First-principles data

We ran LDA on Pb2YNbO6 in Fm-3m and found that its calculated band gap is 2.3 eV.
When a nanosheet of HgSbSeS2 is calculated with HSE06@PBE, the calculated smallest direct gap is 1.901 eV.